Simulation summary

Calculations on cadmium on the titanium site (Cd_Ti) in cubic titanium trialuminide (1 in every 8 substituted) with BEEF-vdW yield a substitution energy E_sub of 2.83 eV.
With PBEsol+DMFT, we obtain for the Nb-Ni compound Nb3Ni (space group Pm-3n, No. 223) a maximum long-time d-shell magnetic moment in the paramagnetic phase of 0.108 μ_B, a largest equal-time local magnetic moment of any d shell of 1.744 μ_B and a quasiparticle mass renormalisation of 1.206.
With MACE-MPA-0 (machine-learned potential), we obtain for lead cadmium telluride (Pb4CdTe5) (space group C2/m, No. 12) a C44 of 19.43 GPa, a Voigt-Reuss-Hill Poisson ratio ν_VRH of 0.331, a longitudinal sound velocity vl (polycrystalline) of 2.781 km/s, a shear sound speed (polycrystalline) of 1.397 km/s and an elastic-constant Debye temperature TD of 144.0 K.
Calculations on the (10-10) surface of Hf-Zr compound HfZr2 (space group P6/mmm, No. 191) (thickness t = 8.6 Å) with HSE06 yield a calculated bandgap of 0.00 eV. As measured, bulk HfZr2 (phase not stated) has a band gap of 0 eV (a metal, no gap).
With r2SCAN, we obtain for BaTa5O8 (space group P4/m) a lattice parameter a of 6.612 Å and a unit cell dimension c of 4.107 Å.
Calculations on a neutral chromium vacancy (V_Cr) in Ti-Cr-Ru compound Ti3CrRu4 (space group P4/mmm, No. 123) (supercell size: 32 atoms) with PBEsol yield an electronic density of states near the Fermi level (within about 0.4 eV) of 0.570 states/eV per atom, a spin polarisation of the electronic states near the Fermi level of 11.46 % and a highest spin moment of any atom of 1.786 μ_B.
With PBEsol, we obtain for neutral interstitial nitrogen (N_i) in Pt-Cu compound Pt3Cu (space group C2/m, No. 12) (Pt-rich environment, 36 atoms per supercell) a defect formation energy of 2.46 eV.
Calculations on the (10-10) surface of Y-Pd-Al compound Y3PdAl5 (space group P-62m, No. 189) (thickness t = 6.0 Å) with HSE06 yield a calculated bandgap of 0.00 eV.
With r2SCAN+SOC, we obtain for La2RuPt3P4 (space group P-4m2) an electronic density of states near the Fermi level (within about 0.4 eV) of 0.450 states/eV per atom.
Calculations on indium on the lead site (In_Pb) in lead tin sulfide (PbSnS2) (space group P21/c, No. 14) (1 in every 8 substituted) with LDA (remark: doubtful: it includes the strain energy of another functional's geometry) yield a substitution energy E_sub of 0.58 eV.
Calculations on HfNbS2Te2 (space group Cm, No. 8) with LDA (remark: doubtful: the average over energy may be far from the value at the Fermi level itself, and can even change the other way) yield an electronic density of states near the Fermi level (within about 0.4 eV) of 0.484 states/eV per atom.
Calculations on the Ca-Au-Zn compound Ca2Au3Zn6 (space group P-62m, No. 189) with PBEsol yield a calculated bandgap of 0.00 eV.
With HSE06, we obtain for tantalum on the zirconium site (Ta_Zr) in Zr-Pd-Ni-Sn compound ZrPdNiSn (space group F-43m, No. 216) (1 in every 8 substituted) (remark: doubtful: it includes the strain energy of another functional's geometry) a substitution energy E_sub of 1.46 eV.
With r2SCAN, we obtain for BiSb2As5Te6 (space group Pm, No. 6) a formation energy referenced to the Pm phases of Bi3As5Te6 and Sb3As5Te6 of 5.513 meV per atom.
Calculations on Sn substituting for Y in M'-YTaO4 (space group P2/c) (1 in 4) with PBEsol (remark: doubtful) yield a net spin magnetic moment per cell of 0.318 μ_B and a highest spin moment of any atom of 0.071 μ_B.
Calculations on Ru substituting for Zn in orthorhombic ZnSiN2 (space group Pna21) (25% Ru) with r2SCAN yield a lattice parameter a of 5.226 Å, a unit cell dimension b of 6.411 Å, a unit cell dimension c of 5.009 Å, an average of the 4 shortest interatomic distances from the doping site of 2.167 Å and a volume change per atom of 2.071 %.
With PBEsol, we obtain for neutral aluminum on the titanium site (Al_Ti) in Ti-Al compound TiAl7 (space group Fm-3m, No. 225) (Al-rich environment, 32 atoms per supercell) a defect formation energy of 0.12 eV.
Calculations on molybdenum on the silver site (Mo_Ag) in silver gallium telluride (space group I-42d, No. 122) (1 in every 8 substituted) with r2SCAN yield a substitution energy E_sub of 3.11 eV.
With PBEsol, we obtain for the (100) surface of Fe-Co-Pt compound FeCoPt (space group I4mm, No. 107) (thickness t = 4.0 Å) a γ_surf of 2.38 J/m^2.
Calculations on the (100) surface of ZnAlNO (space group Pca21, No. 29) (thickness t = 13.7 Å) with LDA yield a conduction band minimum below the vacuum level of 4.07 eV.
With r2SCAN, we obtain for a (10-10)-oriented slab of Hf-Ni-Zn-Ga compound Hf2Ni4ZnGa (approximately 10 Å thick, with Pd on the outermost Ni sites) a work function Φ of 3.90 eV.
Calculations on the (10-10) surface of La-Sc-Cu compound LaScCu4 (space group P6/mmm, No. 191) (thickness t = 14.6 Å) with PET-OMAD-S (machine-learned potential) yield a γ_surf of 1.38 J/m^2.
With WC, we obtain for Ge substituting for As in Sc3AsS2 (space group C2/m) (1 in 5) (remark: doubtful: it includes the strain energy of another functional's geometry) a substitution energy E_sub of 1.01 eV.
Calculations on the (010) surface of magnesium zinc oxide (MgZn4O5) (space group Immm, No. 71) (thickness t = 4.3 Å) with LDA yield a γ_surf of 0.98 J/m^2.
Calculations on the Nb-Ru compound Nb2Ru (space group Fmmm, No. 69) with LDA yield a cell volume per atom of 16.0 Å³/atom.
Calculations on a neutral Cd vacancy (site 4 of 4) in Cd4HgZn3Se8 (space group P3m1) (48-atom cell) with PBEsol yield a calculated maximum bandgap in the neighbourhood of the Fermi energy of 0.296 eV and a calculated gap between the highest occupied and lowest unoccupied levels of 0.000 eV.
Calculations on Mn2FePtNi6Pd2 (space group P1, No. 1) with PBEsol yield a heat of formation of -0.10 eV per atom.
Calculations on Mo2SSe3 (space group Pm, No. 6) with r2SCAN-L (remark: doubtful: it includes the strain energy of another functional's geometry) yield a heat of formation of -0.67 eV per atom.
Calculations on the (11-20) surface of Pt-Ni-Ag compound Pt2NiAg (space group R-3m, No. 166) (thickness t = 6.8 Å) with r2SCAN yield a γ_surf of 1.84 J/m^2.
With PBEsol, we obtain for the (100) surface of HfCuSi2 (space group P4/nmm) (5.5 Å film) a γ_surf of 2.22 J/m^2.
With HSEsol, we obtain for cadmium on the magnesium site (Cd_Mg) in Mg-Y-Pd compound Mg2YPd5 (space group I4/mmm, No. 139) (1 in every 8 substituted) an electronic density of states near the Fermi level (within about 0.4 eV) of 0.267 states/eV per atom.
Calculations on Zn substituting for Cu in Ca4Cu (space group P-421c) (12.5% Zn) with PBEsol yield an electronic density of states near the Fermi level (within about 0.4 eV) of 0.993 states/eV per atom.